1. orthorhombic Rb2ZnI3Cl (space group Immm): SevenNet-l3i5 (machine-learned potential) minimum optical phonon frequency ω_min at the Γ point (imaginary modes negative) -107.7 cm⁻¹
2. CaZn2SSe2 (space group I-4m2): PET-OMAD-S (machine-learned potential) minimum optical phonon frequency ω_min at the Γ point (imaginary modes negative) 28.45 cm⁻¹
3. cubic Pd6Ag2B (space group Fm-3m): DFT (PBEsol) minimum optical phonon frequency ω_min at the Γ point (imaginary modes negative) 68.80 cm⁻¹, EPC constant λ 0.093, electron mean free path at 300 K 39.60 nm
4. cubic FrCsPb2F6 (space group Fm-3m), -2.4% biaxial strain in the (111) plane, other dimensions held: B3LYP minimum optical phonon frequency ω_min at the Γ point (imaginary modes negative) -68.92 cm⁻¹
5. monoclinic In2BiSbS4 (space group P2/m): DFT-LDA minimum optical phonon frequency ω_min at the Γ point (imaginary modes negative) 20.87 cm⁻¹
6. orthorhombic Ni5Ge (space group Cmmm): MACE-MPA-0 (machine-learned potential) minimum optical phonon frequency ω_min at the Γ point (imaginary modes negative) 143.2 cm⁻¹
7. rhombohedral H3OBr (space group R3m): r²SCAN+D3(BJ) minimum optical phonon frequency ω_min at the Γ point (imaginary modes negative) 157.6 cm⁻¹
8. rhombohedral Na5CuSb2 (space group R-3m): DFT (PBEsol) minimum optical phonon frequency ω_min at the Γ point (imaginary modes negative) 36.98 cm⁻¹
9. orthorhombic SrP (space group Immm): vdW-DF3-opt2 minimum optical phonon frequency ω_min at the Γ point (imaginary modes negative) 116.3 cm⁻¹
10. SrSb3 (space group C2/m): hybrid DFT (HSE06) minimum optical phonon frequency ω_min at the Γ point (imaginary modes negative) 26.36 cm⁻¹
11. orthorhombic ordered In0.4Al0.6P (space group Imm2): DFT (r2SCAN) minimum optical phonon frequency ω_min at the Γ point (imaginary modes negative) 64.58 cm⁻¹, κl,avg (300 K) 27.42 W/m·K, average lattice thermal conductivity of the isotopically pure crystal at 300 K 27.47 W/m·K
12. cubic Ir7Cu (space group Fm-3m): GFN1-xTB (tight binding) minimum optical phonon frequency ω_min at the Γ point (imaginary modes negative) 59.11 cm⁻¹
13. orthorhombic Ti5Cu (space group Cmmm): DFT (r2SCAN) minimum optical phonon frequency ω_min at the Γ point (imaginary modes negative) 122.5 cm⁻¹
14. Mg2CdN2 (space group C2/m): DFT (PBEsol) minimum optical phonon frequency ω_min at the Γ point (imaginary modes negative) 66.28 cm⁻¹
15. SrNi3 (space group R-3m): DFT (PBEsol) minimum optical phonon frequency ω_min at the Γ point (imaginary modes negative) 67.23 cm⁻¹
16. trigonal Ti4SnS5Se5 (space group P3m1): rVV10 minimum optical phonon frequency ω_min at the Γ point (imaginary modes negative) 15.02 cm⁻¹
17. cubic ZrPdSn (space group F-43m), +1% biaxial strain in the (111) plane: DFT (PBEsol) minimum optical phonon frequency ω_min at the Γ point (imaginary modes negative) 171.7 cm⁻¹
18. TiCu2Al2 (space group I4/mmm): DFT (PBEsol) minimum optical phonon frequency ω_min at the Γ point (imaginary modes negative) 123.7 cm⁻¹
19. tetragonal MgAg2Cu (space group I4/mmm), -2.4% biaxial strain in the (110) plane: EAM (force field) minimum optical phonon frequency ω_min at the Γ point (imaginary modes negative) 118.0 cm⁻¹
20. orthorhombic PdAgO2 (space group Pmmm), +2% biaxial strain in the (001) plane, other dimensions held: hybrid DFT (HSE06) minimum optical phonon frequency ω_min at the Γ point (imaginary modes negative) 122.5 cm⁻¹
21. cubic FePtRhGe (space group F-43m): HISS (remark: doubtful: the run may have ended in a false, metastable or unconverged electronic or spin state) minimum optical phonon frequency ω_min at the Γ point (imaginary modes negative) -216.3 cm⁻¹
22. CaY2Zn2Au (space group I4mm): DFT (PBEsol) minimum optical phonon frequency ω_min at the Γ point (imaginary modes negative) 29.83 cm⁻¹
23. orthorhombic PbZn3Se2Te2 (space group Amm2): DFT (PBEsol) minimum optical phonon frequency ω_min at the Γ point (imaginary modes negative) 30.66 cm⁻¹
24. tetragonal AuHg2AlS4 (space group I-42m), on the lattice of AgHg2AlS4: DFT (r2SCAN) minimum optical phonon frequency ω_min at the Γ point (imaginary modes negative) -39.96 cm⁻¹